DFT results

compound, space group, system, functional, remark, result
magnesium oxide (MgO), -, "Hg incorporated on the Mg sublattice (HgMg), lowest formation energy configuration for each q", r2SCAN, not checked against measurements, "V_rel (q = 0) 12.4 Å³; formation energy sensitivity to equibiaxial tensile strain in the (001) plane for the defect with charge 0, ∂E_form/∂ε -179 meV/%; strain derivative of the defect formation energy under uniaxial tension along [110], charge state 0 -85 meV/%"
Si2N2O, Cmc21, "vacancy of Si, net spin 0 μB at charge 0 and 1 μB at charge -1, in a metastable form at charge 0", HISS, a lower electronic state was found; one charge is never the lowest (negative U); such values missed their lab check, Franck–Condon relaxation energy in charge state 0 after a vertical transition from charge state -1 2.07 eV; Franck–Condon relaxation energy in charge state -1 after a vertical transition from charge state 0 2.85 eV
bare Ru(0001), -, "dicarbonyl(cyclopentadienyl)(ethyl)ruthenium adsorbed on a full inhibitor layer of aniline (bound by aniline → C6H6N* + ½ H2; 1.9 per nm²), less one molecule per cell,, 1.57 nm² cell", optB88-vdW//r2SCAN+rVV10, not checked against measurements, molecular ΔE_ads (negative for binding) -2.66 eV
anatase TiO2 supercell of 8 formula units with 1 Ti replaced by Ga and 1 H added interstitially, -, "minimum-energy configuration among those examined, at zero applied stress", HSE06 on r2SCAN+rVV10 geometries, the same calculation in r2SCAN+rVV10 missed its lab check; these methods wrongly put other TiO2 phases below rutile, total-energy difference (this phase minus rutile) -42.9 meV per formula unit
H-terminated Si0.5Ge0.5(100)-(2×1) (one H per dimer atom) after addition of 4.9 HCl per nm², -, "recoil ejection of Cl from the surface, outermost Cl atom with 1 Cl-Si bond to the surface, 4.294 eV recoil along the outward surface normal, 1.22 nm² cell, 0 K, single trajectory", r2SCAN molecular dynamics, -, peak retarding force on the recoiling chlorine atom 2.71 eV/Å; vertical rise Δz of Cl at maximum force 1.71 angstrom; angle between the Cl3Si velocity and the surface normal at the moment of escape 27 deg; lateral center-of-mass kinetic energy of Cl3Si upon detachment from the surface 0.07 eV; internal kinetic energy of Cl3Si at the moment of escape 0.57 eV; lattice kinetic energy as the departing Cl3Si clears the slab 0.17 eV
an extra Ru atom in amorphous SiO2 with one OH group to six Si, -, "charge +1, mean over cells", r2SCAN+rVV10 on r2SCAN geometries, not checked against measurements; the glass is a bond-switching model; an electronic state is unsure, activation barrier for moving 10 Å from the ground-state site 1.43 eV
neutral Si–N hydrolysis of Si(NHSiH3)2F-NHSiH3 (Si3N4 cluster model) in water, -, "neat H₂O, associative path, 3 added explicit H₂O", ωB97M-V/C-PCM//B3LYP-D4, this method missed its lab check; the change with temperature is unreliable; ωB97M-V's Si-N barriers are far below those from measured etch rates, log10(k_Eyring/s⁻¹) per bond at 80 °C in pure water 0.0; log10(k_Eyring/s⁻¹) per bond at 160 °C in pure water 0.6
"rhodium thermal ALD on Rh(111), metal precursor dicarbonyl(cyclopentadienyl)rhodium(I), co-reactant O2", -, "doses: 10 Pa for 2 s then 100 Pa for 10 s, with 5 s purges", a mean-field microkinetic model on r2SCAN+rVV10//rev-vdW-DF2 (worse than guessing on published processes), "this model missed its lab check; the model has no sink for the precursor's carbon, so any that stays limits growth; the slab's lower magnetic state isn't used", "minimum temperature of the ALD window, scanned from 50 to 400 °C 225 °C"